Computed values

Crystal, Space group, System, Functional, Remark, Result
HgZnSeTe, P3m1, keeping the CdHgSeTe lattice, PET-OMat-S (machine-learned potential), -, bulk modulus 24 GPa
ThSi, P63/mmc, uniaxial strain ∥ [0001]: -3%, r²SCAN, -, softest optical mode frequency at q = 0 (negative if unstable) 29.77 cm⁻¹
gamma-Sn2Bi2O7, -, at 4.5 gigapascals, GGA-PBEsol, -, volume per atom 13.3 Å^3/atom
VSSe, P-6m2, "+2% biaxial strain in the (0001) plane, other dimensions held", LDA (VWN), -, calculated band gap 0.00 eV
ordered Sn0.25Ge0.75, P-4m2, under biaxial strain of -1% in the (110) plane, GGA-PBE, -, volume per atom 27.2 Å^3/atom
PdNiSi2, Pmn21, -4.5% uniaxial strain along [010], SevenNet-0 (machine-learned potential), doubtful: it relaxed to a cell whose proportions differ from the given one's by over 8%, ΔE vs. the undeformed cell 7.929 meV per atom; uniaxial normal stress (compression negative) -4.054 GPa
ReCl6, R-3, at 2 gigapascals, GGA-PBEsol, -, electronic density of states near the Fermi level (within about 0.2 eV) 0.562 states/eV per atom; DOS spin polarization near E_F 63.67 %; largest atomic spin magnetic moment 0.803 μB
AlSc2N3, Immm, -, GGA-PBEsol, doubtful, conduction-band effective mass 0.29 mₑ